r²SCAN+rVV10 gives K2GeTe3 in P-1 a normalized first moment of the occupied Te 5s projected density of states about the VBM of -10.00 eV, a number of 5p electrons per tellurium atom in filled states of 4.6 and a normalized first moment of the occupied Te 5p projected density of states about the VBM of -1.34 eV.

r²SCAN+rVV10 predicts that CaAgPaS4 in Imma has a normalized first moment of the occupied S 3p projected density of states about the VBM of -1.79 eV.

r²SCAN gives pavonite (AgBi3S5) a normalized first moment of the occupied S 3p projected density of states about the VBM of -2.88 eV.

r²SCAN+rVV10 gives Zn2Sn2As3P in C2 a normalized first moment of the occupied As 4s projected density of states about the VBM of -10.93 eV, a number of 4p electrons per arsenic atom in filled states of 4.0, a normalized first moment of the occupied As 4p projected density of states about the VBM of -2.88 eV, a number of 3p electrons per phosphorus atom in filled states of 4.1 and a normalized first moment of the occupied P 3p projected density of states about the VBM of -3.19 eV.

r²SCAN+rVV10 gives RbBaDyBr6 in P-31c a normalized first moment of the occupied Br 4p projected density of states about the VBM of -1.01 eV.

r²SCAN+rVV10 predicts that Tl3HCl4 in Pmn2_1 has a normalized first moment of the occupied Cl 3p projected density of states about the VBM of -2.08 eV.

r²SCAN+rVV10 gives NaAgBiCl5 in C2/c a normalized first moment of the occupied Cl 3p projected density of states about the VBM of -2.27 eV.

r²SCAN+rVV10 predicts that GeAsTe in Pnna has a normalized first moment of the occupied As 4p projected density of states about the VBM of -2.82 eV, a number of 5s electrons per tellurium atom in filled states of 1.8, a normalized first moment of the occupied Te 5s projected density of states about the VBM of -10.57 eV, a number of 5p electrons per tellurium atom in filled states of 4.2 and a normalized first moment of the occupied Te 5p projected density of states about the VBM of -2.15 eV.

r²SCAN gives LiTlZnSe2 in C2/m a normalized first moment of the occupied Se 4p projected density of states about the VBM of -2.08 eV.

r²SCAN+rVV10 predicts that RbLaHgSe3 in Cmcm has a normalized first moment of the occupied Hg 5d projected density of states about the VBM of -6.47 eV, a number of 4p electrons per selenium atom in filled states of 4.8 and a normalized first moment of the occupied Se 4p projected density of states about the VBM of -1.39 eV.

r²SCAN+rVV10 predicts that Cs3TlHg2Br8 in P-3m1 has a normalized first moment of the occupied Hg 5d projected density of states about the VBM of -6.15 eV, a number of 4p electrons per bromine atom in filled states of 5.6 and a normalized first moment of the occupied Br 4p projected density of states about the VBM of -1.80 eV.

r²SCAN+rVV10 gives Tl2AgBr2Cl2 in Pmm2 a normalized first moment of the occupied Br 4p projected density of states about the VBM of -2.08 eV, a number of 3p electrons per chlorine atom in filled states of 5.4 and a normalized first moment of the occupied Cl 3p projected density of states about the VBM of -2.55 eV.

r²SCAN+rVV10 gives CsGdHgSe3 in Cmcm a normalized first moment of the occupied Hg 5d projected density of states about the VBM of -6.66 eV, a number of 4p electrons per selenium atom in filled states of 4.8 and a normalized first moment of the occupied Se 4p projected density of states about the VBM of -1.68 eV.

r²SCAN+rVV10 predicts that Cs2NaAlSb2 in Ibam has a normalized first moment of the occupied Sb 5p projected density of states about the VBM of -1.30 eV.

r²SCAN+rVV10 gives KUH2Br8 in P-1 a normalized first moment of the occupied H 1s projected density of states about the VBM of -5.10 eV, a number of 4p electrons per bromine atom in filled states of 5.2 and a normalized first moment of the occupied Br 4p projected density of states about the VBM of -1.69 eV.

r²SCAN+rVV10 predicts that CsAg2NbBr8 in P-1 has a normalized first moment of the occupied Br 4p projected density of states about the VBM of -2.89 eV.

r²SCAN+rVV10 predicts that Rb2NaLuCl6 in Fm-3m has a normalized first moment of the occupied Cl 3p projected density of states about the VBM of -1.13 eV.

r²SCAN+rVV10 predicts that Cs2TlSb2Cl9 in P-3m1 has a normalized first moment of the occupied Sb 5s projected density of states about the VBM of -7.71 eV, a number of 5p electrons per antimony atom in filled states of 2.0, a number of 3p electrons per chlorine atom in filled states of 5.5 and a normalized first moment of the occupied Cl 3p projected density of states about the VBM of -3.02 eV.

r²SCAN+rVV10 predicts that EuCuScTe3 in Cmcm has a normalized first moment of the occupied Sc 3d projected density of states about the VBM of -3.09 eV, a number of 5s electrons per tellurium atom in filled states of 1.7, a normalized first moment of the occupied Te 5s projected density of states about the VBM of -11.84 eV, a number of 5p electrons per tellurium atom in filled states of 4.6 and a normalized first moment of the occupied Te 5p projected density of states about the VBM of -3.43 eV.

r²SCAN+rVV10 gives CsKNbSe2S in C2/m a normalized first moment of the occupied Se 4p projected density of states about the VBM of -2.32 eV, a number of 3p electrons per sulfur atom in filled states of 4.6 and a normalized first moment of the occupied S 3p projected density of states about the VBM of -3.54 eV.

r²SCAN+rVV10 predicts that CsSbS2 in P2_1/c has a normalized first moment of the occupied S 3p projected density of states about the VBM of -1.94 eV.

r²SCAN+rVV10 gives Fr2KInCl6 in Fm-3m a normalized first moment of the occupied Cl 3p projected density of states about the VBM of -0.89 eV.

r²SCAN+rVV10 predicts that RbGeI2Br in Cm has a normalized first moment of the occupied I 5p projected density of states about the VBM of -2.83 eV, a number of 4p electrons per bromine atom in filled states of 5.4 and a normalized first moment of the occupied Br 4p projected density of states about the VBM of -3.41 eV.

r²SCAN gives LiAcSbH in P3m1 a normalized first moment of the occupied Sb 5p projected density of states about the VBM of -1.16 eV, a number of 1s electrons per hydrogen atom in filled states of 1.2 and a normalized first moment of the occupied H 1s projected density of states about the VBM of -3.07 eV.

r²SCAN+rVV10 predicts that RbGeSbSe3 in P2_1/m has a normalized first moment of the occupied Sb 5s projected density of states about the VBM of -8.14 eV, a number of 5p electrons per antimony atom in filled states of 2.4, a number of 4p electrons per selenium atom in filled states of 4.6 and a normalized first moment of the occupied Se 4p projected density of states about the VBM of -2.64 eV.

r²SCAN+rVV10 predicts that Tl3Tb2HoSe6 in C2/m has a normalized first moment of the occupied Se 4p projected density of states about the VBM of -2.72 eV.

r²SCAN+rVV10 predicts that Na2PbHgCl6 in R3 has a normalized first moment of the occupied Cl 3p projected density of states about the VBM of -1.81 eV.

r²SCAN+rVV10 gives BaAc2MnS5 in I4/mcm a normalized first moment of the occupied Ac 5f projected density of states about the VBM of -2.86 eV, a number of 3p electrons per sulfur atom in filled states of 4.9 and a normalized first moment of the occupied S 3p projected density of states about the VBM of -2.30 eV.

r²SCAN gives AgCrHfS4 in P2/m a normalized first moment of the occupied S 3p projected density of states about the VBM of -3.10 eV.

r²SCAN+rVV10 gives Tl3Y2AcSe6 in C2/m a normalized first moment of the occupied Ac 5f projected density of states about the VBM of -2.36 eV, a number of 4p electrons per selenium atom in filled states of 4.6 and a normalized first moment of the occupied Se 4p projected density of states about the VBM of -2.43 eV.

r²SCAN+rVV10 gives RbNa2GaP2 in Ibam a normalized first moment of the occupied P 3p projected density of states about the VBM of -1.58 eV.

r²SCAN+rVV10 predicts that KH2SeI in Pmma has a normalized first moment of the occupied I 5p projected density of states about the VBM of -0.58 eV.